{"formula": "zirconium nitride (Zr₃N₂)", "sg": "R3m", "case": "(112̄0) slab, t_film = 6.4 Å", "xc": "r²SCAN", "E_surf [J/m2]": 2.2}
{"formula": "intermetallic BaScSn", "sg": "P4/nmm", "case": "(1 0 0) slab, t_film = 7.4 Å", "xc": "MACE-MPA-0 (machine-learned potential)", "E_surf [J/m2]": 0.6}
{"formula": "cesium rhodium oxide (Cs₄RhO₄)", "sg": "I4/m", "case": "(1 0 0) slab, t_film = 8.6 Å", "xc": "MACE-MPA-0 (machine-learned potential)", "remark": "not the ground state", "E_surf [J/m2]": 0.3}
{"formula": "Hf5VRu4", "sg": "P4/mmm", "case": "(110) surface, 9.1 Å film", "xc": "MACE-MPA-0 (machine-learned potential)", "E_surf [J/m2]": 2.0}
{"formula": "L10 VRh", "case": "(1 0 1) slab, t_film = 10.8 Å", "xc": "r²SCAN", "remark": "doubtful: the cells may differ in a second way, such as a distortion that only some of them made, so their differences needn't come from the stated change", "E_surf [J/m2]": 2.3}
{"formula": "Sc5S2", "sg": "C2/c", "case": "(001) surface, 12.4 Å film", "xc": "r2SCAN+D3(BJ)-ATM", "remark": "doubtful: it includes the strain energy of another functional's geometry", "E_surf [J/m2]": 1.5}
{"formula": "intermetallic Ta₅W", "sg": "Cmmm", "case": "(0 1 0) slab, t_film = 13.9 Å", "xc": "PBEsol", "E_surf [J/m2]": 2.7}
{"formula": "InAlPSb", "sg": "Cc", "case": "(0 1 0) slab, t_film = 17.0 Å", "xc": "HSE06", "E_surf [J/m2]": 0.6}
{"formula": "intermetallic NbW₂Mo₃", "sg": "Cmmm", "case": "(0 1 0) slab, t_film = 19.0 Å", "xc": "PBEsol", "E_surf [J/m2]": 4.2}
{"formula": "MgZn2Se3", "sg": "I-4m2", "case": "(100) surface, 8.1 Å film", "xc": "PET-OMat-S (machine-learned potential)", "E_surf [J/m2]": 0.3}
{"formula": "YHOS", "sg": "P2₁/m", "case": "(0 1 0) slab, t_film = 9.7 Å", "xc": "MACE-MPA-0 (machine-learned potential)", "E_surf [J/m2]": 0.7}
{"formula": "Zr₆C₃O₂", "sg": "C2/m", "case": "(1 1 0) slab, t_film = 14.1 Å", "xc": "HSE06", "remark": "doubtful: it includes the strain energy of another functional's geometry", "E_surf [J/m2]": 2.6}
{"formula": "intermetallic Co₂Pd", "sg": "P6̄2m", "case": "(101̄0) slab, t_film = 3.9 Å", "xc": "PBEsol", "E_surf [J/m2]": 2.4}
{"formula": "cesium thallium vanadium selenide (Cs₂TlVSe₄)", "sg": "I4̄2m", "case": "(1 0 0) slab, t_film = 12.7 Å", "xc": "LDA", "remark": "doubtful: it includes the strain energy of another functional's geometry", "E_surf [J/m2]": 0.2}
{"formula": "intermetallic Ti₂Cu₃Al", "sg": "Cmmm", "case": "(1 0 0) slab, t_film = 6.2 Å", "xc": "r²SCAN", "remark": "doubtful: it includes the strain energy of another functional's geometry", "E_surf [J/m2]": 1.7}
{"formula": "copper tin gallium oxide (CuSn₂GaO₄)", "sg": "C2/m", "case": "(1 0 0) slab, t_film = 16.9 Å", "xc": "HSE06", "E_surf [J/m2]": 0.2}
{"formula": "WAu", "sg": "Pm-3m", "case": "(110) surface, 9.0 Å film", "xc": "EAM (force field)", "E_surf [J/m2]": 1.0}
{"formula": "zirconium zinc nitride (Zr₃ZnN)", "sg": "Cmcm", "case": "(1 1 0) slab, t_film = 12.7 Å", "xc": "r²SCAN", "E_surf [J/m2]": 2.1}
{"formula": "LaIrRhSnP", "sg": "P4/nmm", "case": "(1 0 0) slab, t_film = 4.1 Å", "xc": "PBEsol", "E_surf [J/m2]": 1.2}
{"formula": "tantalum tungsten silicide (Ta₂W₃Si₁₀)", "sg": "C2/m", "case": "(1 0 0) slab, t_film = 12.5 Å", "xc": "LDA", "remark": "doubtful: it includes the strain energy of another functional's geometry", "E_surf [J/m2]": 2.6}
{"formula": "intermetallic Ca₃Cu₄Ga₄", "sg": "I4̄3m", "case": "(1 0 0) slab, t_film = 11.2 Å", "xc": "r2SCAN+D4", "E_surf [J/m2]": 1.4}
{"formula": "L12 Ni₃Ge", "case": "(1 1 1) slab, t_film = 6.1 Å", "xc": "SevenNet-l3i5 (machine-learned potential)", "E_surf [J/m2]": 1.5}
{"formula": "intermetallic CaBi", "sg": "P4/mmm", "case": "(1 1 0) slab, t_film = 10.5 Å", "xc": "r2SCAN+D3(BJ)", "E_surf [J/m2]": 0.6}
{"formula": "intermetallic BaCaPt", "sg": "P4/nmm", "case": "(1 0 0) slab, t_film = 11.8 Å", "xc": "PET-OMat-S (machine-learned potential)", "E_surf [J/m2]": 0.3}